## Ti5MoN6 in P-62m
PBEsol results
shear sound speed (polycrystalline): 5.528 km s⁻¹
Debye temperature from elastic constants: 860.3 K

## LuSc2InN4 in Pmmm, #47
PBEsol results
shear sound speed (polycrystalline): 4.144 km s⁻¹
Debye temperature from elastic constants: 596.7 K